Simulation summary

| crystal | symmetry | theory | remark | calculated band gap [eV] |
|---|---|---|---|---|
| ErWO4Cl | C2/m | an optimally tuned hybrid | 4f levels left out | 6.20 |